Calculated properties

We ran harmonic transition-state theory on optB88-vdW//rev-vdW-DF2 on the surface step CH<sub>2</sub>C(O)CHC(CH)O* + O* → CH<sub>2</sub>C(O)CHC(C)O* + OH* on the (10-11) face of ruthenium (remark: the same calculation in rev-vdW-DF2 missed its lab check on barriers) and found that its log10 of the forward rate constant in s⁻¹ (200 °C, per site at unit coverages) is -1.6, its log10 of the forward rate constant in s⁻¹ (300 °C, per site at unit coverages) is 0.9, its log10 of the forward rate constant in s⁻¹ (400 °C, per site at unit coverages) is 2.8 and its log10 of the backward rate constant in s⁻¹ (300 °C, per site at unit coverages) is 2.7.

When the dissociation of adsorbed MoOF<sub>2</sub> into adsorbed MoOF and F on Mo(111) is calculated with harmonic transition-state theory on rev-vdW-DF2 (remark: this method missed its lab check on barriers), the log10 of the forward rate constant in s⁻¹ (200 °C) is 10.7, the log10 of the forward rate constant in s⁻¹ (300 °C) is 11.1, the log10 of the forward rate constant in s⁻¹ (400 °C) is 11.4 and the log10 of the backward rate constant in s⁻¹ (300 °C, per site at unit coverages) is 11.2.